Compound & Space group & Case & Method & Remark & Result \\
\hline
(0 0 1) Ag2ScZn surface & #63 & film 9.2 angstroms in thickness & r²SCAN & - & density of states N(E) averaged over approximately EF ± 0.2 eV 0.706 states/eV per atom \\
(1 1 0) AuPd4Sn surface & #12 & film 3.6 angstroms in thickness & PBEsol & - & density of states N(E) averaged over approximately EF ± 0.2 eV 0.947 states/eV per atom \\
Al3Au3La & - & slab cut parallel to the (100) plane, around 9 Å in thickness, indices relative to the ordered structure's axes, outermost Al exchanged for In & PBEsol & - & density of states N(E) averaged over approximately EF ± 0.2 eV 0.561 states/eV per atom \\
LaPdSi & P63/mmc & (11-20) surface, 4.2 Å film & r2SCAN+rVV10+SOC & - & density of states N(E) averaged over approximately EF ± 0.2 eV 1.094 states/eV per atom \\
(1 1 0) Fe2GeSi surface & #123 & film 7.9 angstroms in thickness & r²SCAN & - & density of states N(E) averaged over approximately EF ± 0.2 eV 0.561 states/eV per atom \\
(1 0 1) PSnSr4 surface & #123 & film 17.4 angstroms in thickness & r²SCAN & - & density of states N(E) averaged over approximately EF ± 0.2 eV 0.466 states/eV per atom \\
(10-10) AlC2Nb surface & #166 & film 9.0 angstroms in thickness & HSE06 & - & density of states N(E) averaged over approximately EF ± 0.2 eV 0.236 states/eV per atom \\
4H-metallic silver & - & - & HSE06 & - & density of states N(E) averaged over approximately EF ± 0.2 eV 0.239 states/eV per atom; avg. Fermi velocity vF 15.85 10⁵ m/s \\
LaNi2BiAs & P4/nmm & - & LDA & doubtful & density of states N(E) averaged over approximately EF ± 0.2 eV 0.440 states/eV per atom \\
ScZr8 & P6/mmm & (10-10) surface, 22.3 Å film & r²SCAN & - & density of states N(E) averaged over approximately EF ± 0.2 eV 0.942 states/eV per atom \\
CHfNZr & #156 & - & PBEsol & - & density of states N(E) averaged over approximately EF ± 0.2 eV 0.230 states/eV per atom; G_VRH 150.7 GPa; Young's modulus (Voigt–Reuss–Hill average) 376.2 GPa; stiffness matrix element C11 476.5 GPa; stiffness matrix element C12 153.7 GPa; stiffness matrix element C13 113.7 GPa \\
(1 0 0) AlCaGaZn2 surface & #119 & film 10.1 angstroms in thickness & r²SCAN & doubtful & density of states N(E) averaged over approximately EF ± 0.2 eV 0.369 states/eV per atom \\
(1 0 0) MoTa3 surface & #11 & film 10.6 angstroms in thickness & rev-vdW-DF2 & - & density of states N(E) averaged over approximately EF ± 0.2 eV 1.046 states/eV per atom \\
(1 0 1) RhW surface & #123 & film 8.9 angstroms in thickness & r²SCAN & - & density of states N(E) averaged over approximately EF ± 0.2 eV 0.897 states/eV per atom \\
Co2PdAl3 & P4/mmm & (110) surface, 4.0 Å film & r2SCAN+rVV10 & - & density of states N(E) averaged over approximately EF ± 0.2 eV 0.461 states/eV per atom; spin polarization near EF -11.69 %; maximum spin magnetic moment on a single atom 1.364 μ_B \\
(10-11) AuPt2Sr6 surface & #162 & film 9.5 angstroms in thickness & SOGGA & - & density of states N(E) averaged over approximately EF ± 0.2 eV 0.601 states/eV per atom \\
(0 1 0) Au3GeLa surface & #8 & film 6.5 angstroms in thickness & PBEsol & - & density of states N(E) averaged over approximately EF ± 0.2 eV 0.529 states/eV per atom \\
EuIrSn2 & #63 & - & r²SCAN & - & density of states N(E) averaged over approximately EF ± 0.2 eV 1.011 states/eV per atom; spin polarization near EF 63.95 %; maximum spin magnetic moment on a single atom 6.831 μ_B \\
(0 1 0) Al3Ga3Zn2 surface & #71 & film 9.9 angstroms in thickness & r²SCAN & doubtful & density of states N(E) averaged over approximately EF ± 0.2 eV 0.353 states/eV per atom \\
(0001) Hf6In2N surface & #164 & film 5.1 angstroms in thickness & HSE06 & - & density of states N(E) averaged over approximately EF ± 0.2 eV 0.926 states/eV per atom \\
(11-20) CMgTi2 surface & #166 & film 9.2 angstroms in thickness & r²SCAN & - & density of states N(E) averaged over approximately EF ± 0.2 eV 0.815 states/eV per atom \\
(0 1 0) Au9Sn surface & #12 & film 4.2 angstroms in thickness & HSE06 & - & density of states N(E) averaged over approximately EF ± 0.2 eV 0.306 states/eV per atom \\
(11-20) CaPPt surface & #187 & film 10.0 angstroms in thickness & r2SCAN+D3(BJ)+SOC & doubtful & density of states N(E) averaged over approximately EF ± 0.2 eV 0.383 states/eV per atom \\
(1 1 0) MnRhZr2 surface & #123 & film 9.0 angstroms in thickness & r²SCAN & doubtful & density of states N(E) averaged over approximately EF ± 0.2 eV 0.733 states/eV per atom \\